{"formula": "TaIr3Al2", "sg": "P4/mmm", "xc": "SG4", "bulk modulus [GPa]": 271}
{"formula": "orthorhombic Al3Sb2Se", "sg": "No. 71", "case": "lattice fixed to that of Sc3Sb2Se", "xc": "PET-OMAD-S (machine-learned potential)", "bulk modulus [GPa]": 43}
{"formula": "YIn2Ga6", "sg": "P6/mmm", "xc": "PET-OMat-S (machine-learned potential)", "bulk modulus [GPa]": 48}
{"formula": "L12 TiIr3", "sg": "Pm-3m", "case": "at 2 GPa", "xc": "PET-OMAD-S (machine-learned potential)", "bulk modulus [GPa]": 307}
{"formula": "monoclinic Sr5LaN4", "sg": "No. 12", "xc": "PET-MAD-S 1.6 (machine-learned potential)", "bulk modulus [GPa]": 46}
{"formula": "tetragonal GaAl4As5", "sg": "No. 119", "xc": "GFN1-xTB (tight binding)", "bulk modulus [GPa]": 64}
{"formula": "orthorhombic TaNb", "sg": "No. 25", "xc": "DFT (PBEsol)", "bulk modulus [GPa]": 195}
{"formula": "Hf4CoNi3Si4", "sg": "Pm", "xc": "MACE-MPA-0 (machine-learned potential)", "bulk modulus [GPa]": 166}